Calculated properties

| Compound | Space group | Case | Functional | Remark | Result |
|---|---|---|---|---|---|
| In2GaAlO6 | P-6m2 | at 10 GPa | TASK | - | computed lowest direct bandgap 4.193 eV |
| BaAg2 | P6/mmm | - | LDA | without LO-TO splitting | ω_max(Γ) 145 cm⁻¹ |
| Sc3GeSe2 | Immm | -1.5% uniaxial strain along [100] | MACE-MPA-0 (machine-learned potential) | - | wavenumber of the lowest-lying optical phonon at the Brillouin zone centre (negative if imaginary) 92.67 cm⁻¹ |
| CsYSeTe | R3m | - | PBEsol | - | heat of formation -1.55 eV/atom |
| Zr3SSeTe4 | P3m1 | +2% biaxial strain in the (0001) plane | rVV10 | - | volume per atom 29.9 Å³/atom |
| Sn3S4Se2 | C2/m | -4.5% uniaxial strain along [010] | r2SCAN+D3(BJ) | - | wavenumber of the lowest-lying optical phonon at the Brillouin zone centre (negative if imaginary) 52.16 cm⁻¹ |
| W3Mo5 | Fmmm | - | PBEsol | - | λ_ep 0.361; mean free path l_e of conduction electrons at 300 K 14.26 nm |
| NbAu | Cmme | - | MACE-MPA-0 (machine-learned potential) | without LO-TO splitting | ω_max(Γ) 212 cm⁻¹ |